GGA-PBEsol gives ordered InP<sub>0.25</sub>As<sub>0.25</sub>Sb<sub>0.5</sub> (Pmm2, No. 25) (ε<sub>biax</sub> = +1% in the (001) plane) a volume per atom of 30.8 Å³/atom.